Compound, Space group, System, Functional, Remark, Result, experimental value
MoP2, Cmc21, "(010) surface, 5.6 Å film", PBEsol, -, work function 4.95 eV, -
ScAlN₂ (112̄0) surface, P3m1, 6.7 Å slab, revPBE, doubtful: it includes the strain energy of another functional's geometry, surface energy 1.40 J/m2, -
K₂As₂SnS₆, P3̄, "substitutional Cd impurity at the As site, 1 out of 6", PW91, doubtful: it includes the strain energy of another functional's geometry, substitution energy 1.21 eV, -
In₃PAsSb, Imm2, -, HSE06, -, calculated band gap 0.72 eV, -
Mn2Co3Ni3, P-4m2, -, PBE, -, energy of formation -0.01 eV/atom, -
LaAl2Ge2, P-3m1, "Sb substituting for Ge, 1 in 12", PBE, -, lattice constant a 4.389 Å; lattice constant c 6.980 Å; mean distance from the doped site to its 4 nearest neighbours 2.767 Å; change in volume per atom 1.925 %, -
boron arsenide, -, "neutral As on the B site in a sheet, 32-atom cell, B-rich growth conditions", r2SCAN, -, defect formation energy -0.32 eV, -
gamma-CuI, F-43m, "(110) surface, 6.3 Å film", SevenNet-l3i5 (machine-learned potential), -, surface energy 0.06 J/m2, -
GaAlNP, P3m1, "(11-20) surface, 5.3 Å film", PBE, doubtful: it includes the strain energy of another functional's geometry, surface energy 0.63 J/m2, -
Hf₆Al₂CN (110) surface, C2/m, 6.3 Å slab, PBEsol, -, calculated band gap 0.00 eV, -
ZrTa5C6, P-3m1, "S substituting for C (site 1 of 3), 1 in 24", PBEsol, -, density of states within about 0.4 eV of the Fermi level 0.290 states/eV per atom, -
In4AlP2As3, I-4m2, -, PBEsol0, -, calculated smallest direct gap 1.780 eV, -
iron sulfarsenide (001) surface, P2₁/c, 5.3 Å slab, PW91, doubtful, ionization energy 4.84 eV, -
LaBiO₂I₂, -, ultrathin sheet, PBE+rVV10L, doubtful, electron affinity 4.86 eV, -
TiSnTe₄ (110) surface, Imma, 11.4 Å slab, AM05, doubtful: it includes the strain energy of another functional's geometry, surface energy 0.21 J/m2, -
Ta3Nb2C5, R-3m, "neutral Ta vacancy (site 2 of 2), 40-atom cell", PBE, -, density of states within about 0.4 eV of the Fermi level 0.319 states/eV per atom, -
hexagonal lanthanum oxysulfide, -, "neutral O vacancy, relative to the pure elements, supercell of 30 atoms", PBEsol, -, defect formation energy 6.35 eV, -
ZnAlGaP₂I₂, -, ultrathin sheet, PBE+D3(BJ), doubtful, electron affinity 3.56 eV, -
rock-salt tin carbide (001) surface, -, 11.9 Å slab, PBEsol, -, mean distance to the nearest neighbour 2.337 Å; distance between the film's outermost nuclei 9.431 Å; shortest distance between two atoms 2.317 Å, -
Sb4S3Te3, P-1, "neutral Sb vacancy (site 2 of 2), 30-atom cell, from the pure elements", MACE-MPA-0 (machine-learned potential), -, defect formation energy 0.68 eV, -
In₅Al₃Te₈, C2, -, r2SCAN, -, volume 32.1 Å³/atom, -
3R-calcium disilicide (112̄0) surface, -, 9.5 Å slab, WC, doubtful: it includes the strain energy of another functional's geometry, surface energy 1.16 J/m2, -
zinc-blende gallium(III) phosphide (110) surface, -, 9.7 Å slab, WC, -, surface energy 0.87 J/m2, "surface energy 1.9 J/m² (zinc-blende, (110) face)"
thallium gallium telluride (101) surface, I4/mcm, 7.9 Å slab, PBEsol, -, calculated band gap 0.81 eV, bulk TlGaTe2 (I4/mcm): band gap 1.2 eV (indirect)